First-principles data

2×1-reconstructed Si(001), otherwise H-terminated, reaction SiCl3* + H* → SiCl2* + HCl(g) (elimination from an adsorbed fragment; the group's Cl leaves with the other site's H) at neighbouring atoms of two dimers in one row (Si-SiCl3 and Si-H), 2.36 nm² supercell by transition-state theory on rev-vdW-DF2//r²SCAN+rVV10 (remark: not checked against measurements; a lower path may exist; the products lie above the transition state) -> log₁₀ of the first-order rate constant for barrier crossing at 400 °C, in s⁻¹ -7.8, log₁₀ of the first-order rate constant for barrier crossing at 600 °C, in s⁻¹ -2.6, log₁₀ of the first-order rate constant for barrier crossing at 800 °C, in s⁻¹ 0.6, log₁₀ of the first-order rate constant for barrier crossing at 1000 °C, in s⁻¹ 2.8
OH-covered a-SiO2 with 4.1 OH sites per nm², reaction O-H* + Si2H6 → O-SiH2(SiH3)* + H2 (first ligand exchange), cell area 1.45 nm² by transition-state theory on HSE06-D3(BJ)//r²SCAN+rVV10 with a CCSD(T) cluster correction (remark: r2SCAN+rVV10 missed its lab check on barriers; one patch of a glass that a learned potential made) -> log10 of the rate constant (s⁻¹) for reaction from the adsorbed state at 300 °C -4.7, log10 of the rate constant (s⁻¹) for reaction from the adsorbed state at 400 °C -2.4